TiW2 (I4/mmm)
functional: PBEsol+DMFT
maximum dynamically screened moment of a d shell in the paramagnetic state: 0.093 μ_B
largest instantaneous d-electron local moment: 1.596 μ_B
quasiparticle mass enhancement: 1.048

La2Ni2GaAs (P-6m2)
functional: PBEsol+DMFT
maximum dynamically screened moment of a d shell in the paramagnetic state: 0.091 μ_B
largest instantaneous d-electron local moment: 1.007 μ_B
quasiparticle mass enhancement: 1.182

tetragonal Ni$_{2}$ZnSi$_{2}$ (I4/mmm)
functional: PBEsol+DMFT
maximum dynamically screened moment of a d shell in the paramagnetic state: 0.028 μ_B
largest instantaneous d-electron local moment: 0.958 μ_B
quasiparticle mass enhancement: 1.121

hexagonal Nb$_{5}$CN$_{4}$ (P$\bar{6}$m2)
functional: PBEsol+DMFT
maximum dynamically screened moment of a d shell in the paramagnetic state: 0.106 μ_B
largest instantaneous d-electron local moment: 1.624 μ_B
quasiparticle mass enhancement: 1.081

2H-MoTe2 (P63/mmc), at 2 GPa
functional: PBEsol+DMFT
maximum dynamically screened moment of a d shell in the paramagnetic state: 0.000 μ_B
largest instantaneous d-electron local moment: 1.780 μ_B

tetragonal Co$_{6}$ZrHfSc$_{4}$ (I4/mmm)
functional: PBEsol+DMFT
maximum dynamically screened moment of a d shell in the paramagnetic state: 0.364 μ_B
largest instantaneous d-electron local moment: 1.457 μ_B
quasiparticle mass enhancement: 1.649

B11 AuTi (P4/nmm)
functional: PBEsol+DMFT
maximum dynamically screened moment of a d shell in the paramagnetic state: 0.091 μ_B
largest instantaneous d-electron local moment: 1.658 μ_B
quasiparticle mass enhancement: 1.153

Ti2GaGe3 (Amm2), +2.4% biaxial strain in the (001) plane, other dimensions held
functional: PBEsol+DMFT
maximum dynamically screened moment of a d shell in the paramagnetic state: 0.104 μ_B
largest instantaneous d-electron local moment: 1.641 μ_B
quasiparticle mass enhancement: 1.140

hexagonal V$_{2}$TaN$_{3}$ (P6$_{3}$mc)
functional: PBEsol+DMFT
maximum dynamically screened moment of a d shell in the paramagnetic state: 0.286 μ_B
largest instantaneous d-electron local moment: 1.762 μ_B
quasiparticle mass enhancement: 1.337

Ti3VCN (Imm2)
functional: PBEsol+DMFT
maximum dynamically screened moment of a d shell in the paramagnetic state: 0.262 μ_B
largest instantaneous d-electron local moment: 1.858 μ_B
quasiparticle mass enhancement: 1.278

Sn3TiS7Te (P3m1)
functional: PBEsol+DMFT
maximum dynamically screened moment of a d shell in the paramagnetic state: 0.077 μ_B
largest instantaneous d-electron local moment: 1.491 μ_B
quasiparticle mass enhancement: 1.085

tetragonal CoMoNb$_{2}$ (P4/mmm), under uniaxial strain of +2.4% in the [001] direction
functional: PBEsol+DMFT
maximum dynamically screened moment of a d shell in the paramagnetic state: 0.672 μ_B
largest instantaneous d-electron local moment: 1.739 μ_B
quasiparticle mass enhancement: 1.654

cubic ZnNiHfMg (F$\bar{4}$3m)
functional: PBEsol+DMFT
maximum dynamically screened moment of a d shell in the paramagnetic state: 0.074 μ_B
largest instantaneous d-electron local moment: 0.994 μ_B
quasiparticle mass enhancement: 1.143

tetragonal ZnPdTi$_{2}$ (I4/mmm)
functional: PBEsol+DMFT
maximum dynamically screened moment of a d shell in the paramagnetic state: 0.325 μ_B
largest instantaneous d-electron local moment: 1.709 μ_B
quasiparticle mass enhancement: 1.303

tetragonal GaCu$_{4}$Fe$_{3}$ (P4/mmm)
functional: PBEsol+DMFT
maximum dynamically screened moment of a d shell in the paramagnetic state: 2.481 μ_B
largest instantaneous d-electron local moment: 2.697 μ_B

tetragonal SnPdAu (P4/nmm)
functional: PBEsol+DMFT
maximum dynamically screened moment of a d shell in the paramagnetic state: 0.022 μ_B
largest instantaneous d-electron local moment: 0.663 μ_B
quasiparticle mass enhancement: 1.012

triclinic CuGeF$_{6}$ (P$\bar{1}$), (001)-plane biaxial strain: -1%
functional: PBEsol+DMFT
maximum dynamically screened moment of a d shell in the paramagnetic state: 0.972 μ_B
largest instantaneous d-electron local moment: 0.988 μ_B

tetragonal NbCaNO$_{2}$ (P4mm)
functional: PBEsol+DMFT
maximum dynamically screened moment of a d shell in the paramagnetic state: 0.000 μ_B
largest instantaneous d-electron local moment: 1.453 μ_B

tetragonal Ga$_{2}$Ti$_{2}$La (I4/mmm), fixed LaSc$_{2}$Ga$_{2}$ cell
functional: PBEsol+DMFT
maximum dynamically screened moment of a d shell in the paramagnetic state: 0.651 μ_B
largest instantaneous d-electron local moment: 1.746 μ_B
quasiparticle mass enhancement: 1.535

orthorhombic MoHf$_{2}$N (Immm)
functional: PBEsol+DMFT
maximum dynamically screened moment of a d shell in the paramagnetic state: 0.193 μ_B
largest instantaneous d-electron local moment: 1.783 μ_B
quasiparticle mass enhancement: 1.110

cubic InNiAu (F$\bar{4}$3m), fixed AuAgIn cell
functional: PBEsol+DMFT
maximum dynamically screened moment of a d shell in the paramagnetic state: 0.593 μ_B
largest instantaneous d-electron local moment: 1.021 μ_B
quasiparticle mass enhancement: 2.892

tetragonal TiW$_{3}$ (P4/mmm)
functional: PBEsol+DMFT
maximum dynamically screened moment of a d shell in the paramagnetic state: 0.084 μ_B
largest instantaneous d-electron local moment: 1.588 μ_B
quasiparticle mass enhancement: 1.042

rhombohedral Ru$_{2}$MnSb (R$\bar{3}$m)
functional: PBEsol+DMFT
maximum dynamically screened moment of a d shell in the paramagnetic state: 3.670 μ_B
largest instantaneous d-electron local moment: 3.809 μ_B

trigonal Rh$_{9}$WCr$_{2}$ (P$\bar{3}$m1)
functional: PBEsol+DMFT
maximum dynamically screened moment of a d shell in the paramagnetic state: 2.215 μ_B
largest instantaneous d-electron local moment: 2.947 μ_B